First-principles data

Task: estimate the PBEsol result for a (11-20)-oriented surface of VNbC2 [P-6m2, #187] (slab thickness = 7.6 Å).
Answer: computed bandgap 0.00 eV